CH3NCH adsorbed on the Al/Co-terminated CoAl(110) surface
functional: rev-vdW-DF2
d(C_ads–Co_surf), shortest: 1.90 Å
d(C_ads–Al_surf), shortest: 2.42 Å
d(N_ads–Al_surf), shortest: 1.95 Å
d(N_ads–Co_surf), shortest: 2.02 Å
d_max(C-H) within the adsorbate: 1.11 Å
d_max(C-N) within the adsorbate: 1.47 Å

CH2CNHC adsorbed on the Co/Si-terminated CoSi(100) surface
functional: rev-vdW-DF2
d(C_ads–Co_surf), shortest: 1.85 Å
d(C_ads–Si_surf), shortest: 1.88 Å
d_max(C-N) within the adsorbate: 1.42 Å
d_N–H of the adsorbed species: 1.02 Å
d_C–C of the adsorbed species: 1.41 Å
d_C–H of the adsorbed species: 1.09 Å

cyclo-CH2CH2CHCHCH_ads at the Co/Si-terminated CoSi2(110) surface
functional: rev-vdW-DF2
d(C_ads–Co_surf), shortest: 2.17 Å
d(C_ads–Si_surf), shortest: 1.94 Å
maximum C-C bond length within the adsorbate: 1.55 Å

adsorbed C6H6 on Co(0001)
functional: rev-vdW-DF2
d(C_ads–Co_surf), shortest: 2.01 Å
d_C–C of the adsorbed species: 1.44 Å